Computed values

polar orthorhombic (Pca21) HfO2, (011) film at +1% biaxial strain / r2SCAN+rVV10 / average effective coordination number of Hf: 6.8 / mean bond distance of Hf to its bonded neighbours: 2.137 angstrom / average effective coordination number of O: 3.4 / mean bond distance of O to its bonded neighbours: 2.136 angstrom
Hf0.5Zr0.5O2 in the antipolar orthorhombic phase, space group Pbca (No. 61), -1% biaxial strain relative to the polar phase's (001) plane, lowest-energy orientation for this phase, one Hf16Zr16O64 SQS cell / r2SCAN+rVV10 / average effective coordination number of Hf: 6.9 / mean bond distance of Hf to its bonded neighbours: 2.130 angstrom / average effective coordination number of Zr: 6.8 / mean bond distance of Zr to its bonded neighbours: 2.142 angstrom / average effective coordination number of O: 3.5 / mean bond distance of O to its bonded neighbours: 2.134 angstrom